DFT results

formula; symmetry; method; cell volume per atom [Å³ per atom]
ordered Cs₁.₅Li₁.₅As; R3̄m; WC; 33